According to r2SCAN, Y2NiAg3 in Pmm2 has a C_abs/V of a small sphere in water (400–700 nm) of 26 μm²/μm³ and a C_abs/V of a small sphere in water (700–1350 nm) of 5.1 μm²/μm³.
According to r2SCAN, tetragonal Ti2MnCu in No. 123 has a C_abs/V of a small sphere in water (400–700 nm) of 17 μm²/μm³ and a C_abs/V of a small sphere in water (700–1350 nm) of 5.8 μm²/μm³.
According to r2SCAN, monoclinic V5W2Mo5 in No. 12 has a C_abs/V of a small sphere in water (400–700 nm) of 10 μm²/μm³ and a C_abs/V of a small sphere in water (700–1350 nm) of 3.8 μm²/μm³.
At the r2SCAN level, hexagonal Cu6AlSn in No. 187 shows a C_abs/V of a small sphere in water (400–700 nm) of 23 μm²/μm³ and a C_abs/V of a small sphere in water (700–1350 nm) of 2.0 μm²/μm³.
At the r2SCAN level, cubic Sc7Sb in No. 225 shows a C_abs/V of a small sphere in water (400–700 nm) of 24 μm²/μm³ and a C_abs/V of a small sphere in water (700–1350 nm) of 5.8 μm²/μm³.
According to r2SCAN+rVV10, monoclinic Y6Ge3TeSe2 in No. 12 has a C_abs/V of a small sphere in water (400–700 nm) of 15 μm²/μm³ and a C_abs/V of a small sphere in water (700–1350 nm) of 5.9 μm²/μm³.
According to r2SCAN, monoclinic Mg2PdGa in No. 11 has a C_abs/V of a small sphere in water (400–700 nm) of 18 μm²/μm³ and a C_abs/V of a small sphere in water (700–1350 nm) of 3.0 μm²/μm³.
According to r2SCAN, monoclinic W2Mo5 in No. 12 has a C_abs/V of a small sphere in water (400–700 nm) of 9.1 μm²/μm³ and a C_abs/V of a small sphere in water (700–1350 nm) of 4.9 μm²/μm³.
At the r2SCAN level, Ca3Pd2Zn2As4 in P-3m1 shows a C_abs/V of a small sphere in water (400–700 nm) of 11 μm²/μm³ and a C_abs/V of a small sphere in water (700–1350 nm) of 10 μm²/μm³.
According to r2SCAN+rVV10, rhombohedral ordered Zr0.25Ti0.75Se2 in No. 166 has a C_abs/V of a small sphere in water (400–700 nm) of 16 μm²/μm³ and a C_abs/V of a small sphere in water (700–1350 nm) of 3.0 μm²/μm³.
According to r2SCAN, tetragonal CaY2Sn2 in No. 127 has a C_abs/V of a small sphere in water (400–700 nm) of 16 μm²/μm³ and a C_abs/V of a small sphere in water (700–1350 nm) of 4.9 μm²/μm³.
At the r2SCAN level, monoclinic Sc2Mo2Ge2C in No. 12 shows a C_abs/V of a small sphere in water (400–700 nm) of 11 μm²/μm³ and a C_abs/V of a small sphere in water (700–1350 nm) of 4.9 μm²/μm³.